DFT results

Compound, Space group, Case, Method, Result, measured
Ta3Mn7FeAl, P3m1, -, r2SCAN meta-GGA, shear modulus μ 96 GPa; modulus of elasticity in tension 225 GPa, -
β-CrPO4, -, -, HSE06 hybrid DFT, computed smallest direct gap 4.40 eV; D_calc 3.94 g/cm³; formation energy ΔE_cp relative to the most competing phases 19 meV/atom, -
Cd2Si2Sb3P, "C2, #5", -, HSE06 hybrid DFT, E_f 0.0 eV atom⁻¹, -
Sc4TaN5, Immm, -, r2SCAN meta-GGA, shear modulus μ 184 GPa; modulus of elasticity in tension 440 GPa, -
Ti6PtGa(100) slab, "Pm-3, #200", -, r2SCAN meta-GGA, surface energy σ 2.0 J/m², -
RhCu7, Fm-3m, -, r2SCAN meta-GGA, volume per atom 12 Å3/atom, -
Sb3Te, "Cmcm, #63", -, r2SCAN+rVV10, magnetization M 0.0 μB per atom, -
Sc2Ni2Sn, P4/mbm, -, "r2SCAN+DMFT at 600 K with a fixed double counting, paramagnetic", gap in the paramagnetic DMFT spectral function 0.0 eV; effective mass enhancement from dynamical mean-field theory 1.10; Sommerfeld coefficient γ per formula unit from DMFT 8.9 mJ/(mol K²); largest single-axis instantaneous local moment from dynamical mean-field theory 0.96 μB; largest screened local moment along one axis from paramagnetic DMFT 0.00 μB, -
Ir3Si, "I4/mcm, #140", -, r2SCAN meta-GGA, E_f -0.4 eV atom⁻¹, formation enthalpy = -36.7 kcal/mol (298 K)
Er2S3, "Pnma, #62", -, HSE06 hybrid DFT, E_f -2.3 eV atom⁻¹, -
Fe4Ni, "C2/m, #12", -, DFT (PBEsol), D_calc 9.08 g/cm³; formation energy ΔE_cp relative to the most competing phases 94 meV/atom; density of states at the Fermi energy 1.01 per eV per atom, -
L10 NiPt(101) slab, "P4/mmm, #123", -, r2SCAN meta-GGA, work function Φ 5.0 eV, -
GaRuO4, "P2/c, #13", "double counting: following, bands: pbesol, kelvin: 600", "PBEsol+DMFT at 600 K, paramagnetic", gap in the paramagnetic DMFT spectral function 0.8 eV; DMFT local moment m_loc on long timescales 2.35 μB; DMFT instantaneous local magnetic moment 2.663 μB, -
eta-Mo6Ni6C, -, -, r2SCAN meta-GGA, computed E_g 0.0 eV, -
LiCa2Ge2, "C2/m, #12", -, r2SCAN meta-GGA, magnetization M 0.0 μB per atom, -
scheelite CaWO4(112) slab, -, -, r2SCAN meta-GGA, surface energy σ 0.7 J/m², -